Calculated properties

1. orthorhombic Sn₂SrSe₃ (Immm, orthorhombic), +1.2% uniaxial strain along [010]: hybrid DFT (HSE06) calculated smallest direct gap 1.215 eV, energy relative to the unstrained cell 1.219 meV/atom, uniaxial stress, positive in tension 1.328 GPa
2. orthorhombic CoMoGe (Pnma, orthorhombic), at 6 GPa: DFT (PBEsol) density of states within about 0.4 eV of the Fermi level 0.895 states/eV per atom
3. YFe2NiGa4 (R-3m): DFT (PBEsol) (remark: doubtful: two programs disagree under PBEsol) net magnetic moment 0.1 μB per atom
4. tetragonal CS₂ (P4₂/mnm, tetragonal), +2.25% biaxial strain in the (001) plane, other dimensions held: DFT-LDA (remark: doubtful) hole mass (harmonic mean over directions) 1.097 m_e